Simulation summary

When the (0001) surface of Ni2Cu5Sn6Bi2 (P-3m1) (slab: large) is calculated with r²SCAN, the S adsorption energy (r2SCAN) is -0.22 eV. When MgMn6Ge6 (Cmmm) is calculated with r²SCAN, the cell volume per atom is 15.1 Å³/atom. When LiScIrSb (F-43m) is calculated with HSE, the calculated minimum vertical gap between the valence and conduction bands is 1.67 eV, the calculated band gap in the presence of spin-orbit coupling is 1.51 eV, the mass per unit volume is 9.32 g/cc and the energy relative to competing phases is -9 meV atom⁻¹. When Nb5Si2S4 (I4/mcm) is calculated with r²SCAN, the G-modulus is 26 GPa and the modulus of elasticity in tension is 66 GPa. We ran r²SCAN on CaGe (Pnma) and found that its cell volume per atom is 24.5 Å³/atom. When the (10-1) face of Pt9Al (P-1) is calculated with r²SCAN, the work function Φ is 5.32 eV. We ran RPBE on the (010) face of Ba4P2S (Cc) (remark: relaxed again to a volume 8% larger than its try's) and found that its RPBE ΔE_ads(*H) is 0.47 eV. We ran r2SCAN+rVV10 on ordered InGeTe0.5Se0.5 (R3m) and found that its cell volume per atom is 29.2 Å³/atom. When the (310) surface of Hf3N4 (Fd-3m) is calculated with r²SCAN, the γ_surf is 2.02 J/m². When Y12RuGe8Si3 (Amm2) is calculated with r²SCAN, the mass per unit volume is 5.62 g/cc, the energy relative to competing phases is 80 meV atom⁻¹, the atomisation energy per atom is 5.10 eV per atom and the electronic density of states at the Fermi level N(E_F) is 0.56 per eV per atom. We ran r²SCAN on Sc5Zr7Ni8Cu4Sn12 (Cm) and found that its mean energy for a set of vacant lattice sites is 2.60 eV. We ran r2SCAN+DMFT at 600 K with a fixed double counting on hexagonal Laves phase Mn2Co3Ge (double counting: fixed, kelvin: 600) and found that its spectral weight on magnetic ions normalised to the total at the poorer edge of the DMFT energy gap, assigned 0 if there is no gap or a broad band sets it is 0.00 %. We ran r²SCAN on the (100) face of kukharenkoite-(La) (Ba2La(CO3)3F) and found that its ionization energy is 5.89 eV. We ran r²SCAN on the (11-20) face of CaZnOS (P63mc) and found that its γ_surf is 0.83 J/m². We ran r2SCAN+U on the (01-12) surface of Ba3NiTa2O9 (P-3m1) (remark: may be polar) and found that its γ_surf is 1.51 J/m². We ran r²SCAN on LiNb2O5 (Cmcm) and found that its magnetic moment is 0.00 μB per atom.